{"compound": "cluster of 2 nickel atoms on the otherwise adsorbate-free (110) face of rutile TiO2", "system": "lowest-energy isomer identified, without surface reaction", "method": "rev-vdW-DF2", "remark": "the same calculation in r2SCAN+rVV10 missed its lab check; the program warned about an electronic state; depends on the slab's thickness", "cluster binding energy per atom with respect to atoms in vacuum (> 0 if bound) [eV]": 2.90}
{"compound": "Ni_5/CH3–Si(111) (one CH3 on each top-layer Si atom)", "system": "lowest-energy isomer identified, without surface reaction", "method": "rev-vdW-DF2", "remark": "the same calculation in r2SCAN+rVV10 missed its lab check; an atom lies within the surface; the lowest form lies wholly beneath the top layer; a larger cell may hold a lower, longer shape; the program warned about an electronic state", "cluster binding energy per atom with respect to atoms in vacuum (> 0 if bound) [eV]": 4.36}
{"compound": "a 2-atom Fe cluster on β-Si3N4(10-10) with 4.5 NH2 and 4.5 NH per nm²", "system": "lowest form found, unreacted with the surface", "method": "HSE06+D3(BJ)//r²SCAN+rVV10", "remark": "the same calculation in r2SCAN+rVV10 missed its lab check; the program warned about an electronic state; the flat form isn't level", "cluster binding energy per atom with respect to atoms in vacuum (> 0 if bound) [eV]": 1.14}
{"compound": "Co_2 on the α-cristobalite SiO2(101) surface, surface Cl concentration 4.9 nm⁻²", "system": "lowest-energy isomer identified, without surface reaction", "method": "HSE06+D3(BJ)//r²SCAN+rVV10", "remark": "the same calculation in r2SCAN+rVV10 missed its lab check; rests on an intact structure that is metastable against reacting with the surface; the flat form may be barely stable, or a saddle", "cluster binding energy per atom with respect to atoms in vacuum (> 0 if bound) [eV]": 0.95}